4H-ZnS, +3% shear strain between [11-20] and [1-100] by GGA-PBEsol => mean distance to the nearest neighbour 2.314 Å, shortest distance from S to its first shell of neighbours 2.314 Å, longest distance from S to its first shell of neighbours 2.325 Å